Calculated properties

formula  system  method  remark  distance from the attacked Sn to the leaving O [Å]  distance from the attacked Sn to the molecule's N [Å]  distance from the molecule's N to the transferred H [Å]  distance from the leaving O to the transferred H [Å]
non-crystalline SnO2  reaction Sn-O + NH3 → Sn-NH2 + H-O of one molecule with one Sn-O bond, at the activated complex for one 2.04 Å bond taken because it yields a low product, the attacked Sn being bonded to 6 O and the leaving O to 2 Sn at an angle of 141° to that bond  r²SCAN+rVV10  a learned potential made the glass; other bonds change too  4.09  2.03  1.54  1.01